First-principles data

When HfLa3As5 (P63/mcm) (spin-restricted) is calculated with r2SCAN meta-GGA, the G-modulus is 41 GPa and the Young's modulus (Y) is 104 GPa. We ran DFT (PBE) on C14 Mn2Hf (P63/mmc) and found that its G-modulus is 35.2 GPa and its Young's modulus (Y) is 99 GPa. We ran r2SCAN meta-GGA on AlPt4Sc (I4/mmm) and found that its G-modulus is 86 GPa and its Young's modulus (Y) is 226 GPa. We ran r2SCAN meta-GGA on SnCdAu4Ca2 (Amm2) and found that its G-modulus is 19 GPa and its Young's modulus (Y) is 52 GPa. We ran r2SCAN meta-GGA on CuNi3Li2Si2 (P-4m2) and found that its G-modulus is 70 GPa and its Young's modulus (Y) is 182 GPa. We ran r²SCAN+rVV10 on thortveitite-type calcium pyroarsenate and found that its G-modulus is 38 GPa and its Young's modulus (Y) is 101 GPa. We ran r2SCAN meta-GGA on Be3Ni (P4/mmm) and found that its G-modulus is 77 GPa and its Young's modulus (Y) is 198 GPa. When barium diuranate (BaU2O7) (I41/amd) is calculated with r2SCAN meta-GGA, the G-modulus is 41 GPa and the Young's modulus (Y) is 106 GPa. We ran r2SCAN meta-GGA on CrScF6 (Fm-3m) and found that its G-modulus is 51 GPa and its Young's modulus (Y) is 133 GPa. We ran r2SCAN meta-GGA on copper cobaltite (CuCo2O4) (I41/amd) and found that its G-modulus is 87 GPa and its Young's modulus (Y) is 231 GPa. When monoclinic rhenium dioxide is calculated with DFT (PBE), the G-modulus is 118 GPa and the Young's modulus (Y) is 311 GPa. We ran r²SCAN+U on UInBa2O6 (Fm-3m) and found that its G-modulus is 68 GPa and its Young's modulus (Y) is 174 GPa. We ran DFT (PBE) on Ru2HfSi (I4/mmm) (no spin) and found that its G-modulus is 106 GPa and its Young's modulus (Y) is 275 GPa. When Ba2SrWO6 (P21/c) is calculated with r2SCAN meta-GGA, the G-modulus is 38.2 GPa and the Young's modulus (Y) is 103 GPa. When ZnCo2Fe (Fm-3m) is calculated with r2SCAN meta-GGA, the G-modulus is 69.8 GPa and the Young's modulus (Y) is 185 GPa. When BeNi3TmB (P6/mmm) is calculated with DFT (PBE), the G-modulus is 82 GPa and the Young's modulus (Y) is 209 GPa. We ran r2SCAN meta-GGA on CsAgPdTe2 (P2/m) and found that its G-modulus is 12 GPa and its Young's modulus (Y) is 31 GPa. We ran r²SCAN+rVV10 on He2NiO2 (R-3m) and found that its G-modulus is 19 GPa and its Young's modulus (Y) is 46 GPa. We ran r2SCAN meta-GGA on GdHfRe4 (P63mc) and found that its G-modulus is 54 GPa and its Young's modulus (Y) is 151 GPa. We ran r2SCAN meta-GGA on Ti2NiN2 (I4/mmm) and found that its G-modulus is 155 GPa and its Young's modulus (Y) is 388 GPa. We ran r2SCAN meta-GGA on Re3N (P-6m2) and found that its G-modulus is 221 GPa and its Young's modulus (Y) is 564 GPa. When OsTa (P4/mmm) is calculated with DFT (PBE), the G-modulus is 95.6 GPa and the Young's modulus (Y) is 258 GPa. When BeTi2P (Pmn21) is calculated with r2SCAN meta-GGA, the G-modulus is 122 GPa and the Young's modulus (Y) is 292 GPa. We ran r2SCAN meta-GGA on Zr3GeO8 (I-42m) and found that its G-modulus is 64 GPa and its Young's modulus (Y) is 175 GPa.